Calculations on Sc at the Σ19 symmetric tilt grain boundary of bcc Mo with boundary plane (116) and tilt axis [1-10] (Mo substitutional site, 1.1 Å off the boundary plane, 1 solute/0.61 nm²) with r²SCAN (remark: this method missed its lab check) yield an E_seg relative to a substitutional site in bulk Mo (negative if bound) of -1.09 eV. Calculations on Si at the Mo(110)/bcc Ta(110) coincidence interface (substituting on the most compressed Mo site, solute coverage 1 atom/0.63 nm², coincidence of 9:8 surface cells, twist angle 19.5°, in-plane strain in Ta of 1.1% and 1.1%) with r²SCAN (remark: not checked against measurements; an idealized interface, with no sites tried inside the Ta; an atom of the conductor has entered the other material) yield an E_seg relative to a substitutional site in bulk Mo (negative if bound) of -0.01 eV. With r²SCAN, we obtain for interfacial Y at coincident Mo(110)/TiN(001) (A = 0.84 nm² per solute, coincidence lattice of 12:10 surface meshes, azimuthal rotation 26.2°, TiN strained by -1.9% and -4.1%) (remark: not checked against measurements; an idealized interface, with no sites tried inside the TiN) a lowest segregation energy, referenced to a substitutional site in bulk Mo (negative values favour segregation) of -1.69 eV. With r²SCAN, we obtain for Bi segregant at the O-terminated Mo(110)/SiO2(0001) coincidence interface (SiO2 as α-quartz) (on the most loosely packed Mo site, 1.19 nm²/solute, 17:6 matched surface cells, rotated 4.7°, SiO2 strained by -0.9%/-4.3%) (remark: not checked against measurements; an idealized interface, with no sites tried inside the SiO2; the partner has distorted) an E_seg relative to a substitutional site in bulk Mo (negative if bound) of -0.86 eV.